Calculated properties

Formula & Space group & Method & Result \\
\hline
Y$_{2}$PO & Pmmn, orthorhombic & DFT (r2SCAN) & ⟨V$_{Bader}$⟩(Y) 15.6 Å³; ⟨V$_{Bader}$⟩(P) 33.5 Å³; ⟨V$_{Bader}$⟩(O) 15.4 Å³ \\
Ba2ZnBiAs & Cmc21 & r2SCAN+rVV10 & ⟨V$_{Bader}$⟩(Ba) 30.4 Å³; ⟨V$_{Bader}$⟩(Zn) 20.4 Å³; ⟨V$_{Bader}$⟩(Bi) 47.7 Å³; ⟨V$_{Bader}$⟩(As) 40.5 Å³ \\